rMS-RPBEl gives TaPt2S3Se3 (P3m1) (-2.4% uniaxial strain along [1-100], other dimensions held) a calculated E_gap of 0.0 eV.

PBEsol predicts that GaNbPd (P6_3/mmc) has a calculated E_gap of 0.0 eV.

HSE06 predicts that Ag2Al3CuW2 (P4mm) has a calculated E_gap of 0.0 eV.

PBEsol+D3 predicts that Cs4Cu4SeTe3 (Cm) (-1.5% uniaxial strain along [100]) has a calculated E_gap of 1.6 eV.

B3LYP gives CaZrRhAl (F-43m) a calculated E_gap of 1.9 eV.

optB86b-vdW predicts that wolframite InTaO4 (P2/c) (-0.5% biaxial strain in the (001) plane) has a calculated E_gap of 3.7 eV.

r²SCAN+SOC predicts that LaYPt2 (Amm2) (+1.6% biaxial strain in the (001) plane, other dimensions held) has a calculated E_gap of 0.0 eV.

B1WC gives AsInLi (P-3m1) (on the lattice of LiInP) a calculated E_gap of 0.8 eV.

r2SCAN gives AlAs2Ga3P2 (R3m) a calculated E_gap of 1.6 eV.

r2SCAN predicts that Y6Zn4InGa (C2/m) has a calculated E_gap of 0.0 eV.

HISS predicts that AgNi2V (P4/mmm) has a calculated E_gap of 0.0 eV.

r2SCAN gives Ga2Se2Te (I4_1md) (-3% uniaxial strain along [001], other dimensions held) a calculated E_gap of 2.1 eV.

r2SCAN gives Se2SnZn (Pmmn) (remark: doubtful: the gap is so narrow that the bands may be crossed or inverted) a calculated E_gap of 0.0 eV.

HSE06 gives AlCaCu2S4 (I-42m) (on the lattice of CaAg2AlS4) a calculated E_gap of 0.0 eV.

HSE06 predicts that ClIO2Sc2 (P4mm) has a calculated E_gap of 3.1 eV.

MN12-SX gives F6PbSr (R-3) a calculated E_gap of 5.2 eV.

HSE06 predicts that L12 CuPd3 has a calculated E_gap of 0.0 eV.

GW (G0W0@r²SCAN) gives BeCdO2 (I-42d) (at 6 GPa) a calculated E_gap of 3.3 eV.

r2SCAN predicts that Al4Bi2InP3 (R3m) has a calculated E_gap of 0.2 eV.

HSE06 predicts that SSeSn4Te4 (P2/m) has a calculated E_gap of 0.0 eV.

PBEsol+SOC gives S4Sc2Zr (Cmmm) a calculated E_gap of 0.0 eV.

HSE06 predicts that LiAgSe (F-43m) has a calculated E_gap of 1.2 eV.

PBEsol+DMFT gives InSe2V (P-6m2) (+2.25% shear strain between [0001] and [1-100]) a calculated E_gap of 0.0 eV.

HSE06 gives Ca3Ga3Ge2O14Sb (P321) a calculated E_gap of 5.1 eV.

r²SCANh gives CdHgZn2Te4 (P-42m) a calculated E_gap of 1.3 eV.

mBEEF predicts that HfMnO3 (R-3) has a calculated E_gap of 3.4 eV.

optB88-vdW gives AgCu4Pt4Ti (Pmmm) (-4.5% biaxial strain in the (100) plane) a calculated E_gap of 0.0 eV.

r²SCAN+SOC predicts that Hf2N4Ti3 (P-3m1) has a calculated E_gap of 0.0 eV.

WC gives HgNi (Pm-3m) (-2.25% biaxial strain in the (001) plane) a calculated E_gap of 0.0 eV.

DD-r²SCANH gives AgS2Sc (P-42_1m) a calculated E_gap of 1.6 eV.

HSE06 predicts that K2HfTeO6 (Fm-3m) (+1.2% uniaxial strain along [001]) has a calculated E_gap of 4.2 eV.

HSE06 gives HfLi2Se5Sr2 (C2/m) (-1.5% biaxial strain in the (001) plane) a calculated E_gap of 1.5 eV.